Compound & Symmetry & Functional & Calculated electronic band gap [eV] \\
\hline
TaSn2S4Se2 & P3m1 & optB86b-vdW & 0.00 \\